Simulation summary

ScPt6Zn (space group P4/mmm)
functional: HSEsol
atomic volume: 14.8 Å^3/atom

TlBr₂I (space group P6₃/mmc, hexagonal)
functional: SevenNet-l3i5 (machine-learned potential)
remark: without LO-TO splitting
maximum zone-center phonon frequency (no LO-TO splitting): 189 cm-1